First-principles data

Within MS-B86bl, cubic Mn2FeSn (F-43m) is found to have a density of states within about 0.2 eV of the Fermi level of 1.074 states/eV per atom, a mean Fermi velocity of 2.499 10⁵ m/s, a spin polarisation near the Fermi level of -50.60 % and a largest spin moment on one atom of 3.490 μB.
ScTiS (P4/nmm) was studied in LDA, where its density of states within about 0.2 eV of the Fermi level equals 1.112 states/eV per atom and its largest spin moment on one atom equals 0.000 μB.
Within LAK, tetragonal WMoVCrC2 (P4mm) is found to have a density of states within about 0.2 eV of the Fermi level of 0.452 states/eV per atom.
Within OFR2, orthorhombic Sr2IrGe (Amm2) is found to have a density of states within about 0.2 eV of the Fermi level of 0.539 states/eV per atom and a mean Fermi velocity of 3.943 10⁵ m/s.
Pb2MnO2Cl2 (I4/mmm) was studied in PBEsol+SOC, where its density of states within about 0.2 eV of the Fermi level equals 0.170 states/eV per atom, its largest spin moment on one atom equals 4.201 μB and its largest orbital moment on one atom, in size equals 0.002 μB.
Within HISS+SOC, tetragonal Ti3NbIn2 (P4/mmm) (at 10 GPa) is found to have a density of states within about 0.2 eV of the Fermi level of 0.347 states/eV per atom.
cubic SnPd2Cu (Fm-3m) was studied in HSE06, where its density of states within about 0.2 eV of the Fermi level equals 0.307 states/eV per atom and its mean Fermi velocity equals 11.46 10⁵ m/s.
Within N12, tetragonal VSe2 (P4_2/mnm) is found to have a density of states within about 0.2 eV of the Fermi level of 0.908 states/eV per atom, a spin polarisation near the Fermi level of 11.88 % and a largest spin moment on one atom of 0.207 μB.
trigonal Ta2V2CN (P-3m1) was studied in LDA, where its density of states within about 0.2 eV of the Fermi level equals 0.485 states/eV per atom.
Within rVV10, CaAuLi (Imm2) is found to have a density of states within about 0.2 eV of the Fermi level of 0.478 states/eV per atom.
trigonal CaInAlGe2 (P3m1) was studied in rev-vdW-DF2, where its density of states within about 0.2 eV of the Fermi level equals 0.133 states/eV per atom.
TiWAl (Cmcm) (on the lattice of VWAl) was studied in HSE06, where its density of states within about 0.2 eV of the Fermi level equals 0.508 states/eV per atom.
Within HSE06, tetragonal Mo4VRu (P4/mmm) (on the lattice of Nb4VRu) is found to have a density of states within about 0.2 eV of the Fermi level of 0.667 states/eV per atom.
Within LDA, trigonal HfTiO (P3m1) is found to have a density of states within about 0.2 eV of the Fermi level of 0.322 states/eV per atom and a mean Fermi velocity of 4.450 10⁵ m/s.
Within r2SCAN, tetragonal LaPt2Ge2 (I4/mmm) (on the lattice of LaFe2Ge2) is found to have a density of states within about 0.2 eV of the Fermi level of 0.684 states/eV per atom.
Within v2-sregTM, cubic Pb2FeWO6 (Fm-3m) (on the lattice of Ba2FeWO6) is found to have a density of states within about 0.2 eV of the Fermi level of 0.275 states/eV per atom, a spin polarisation near the Fermi level of -100 % and a largest spin moment on one atom of 3.752 μB.